Calculated properties

Within DFT-r2SCAN, Zr3AlO (space group Cmcm) is found to have an electron-phonon resistivity at 300 K of 38.4 μΩ cm.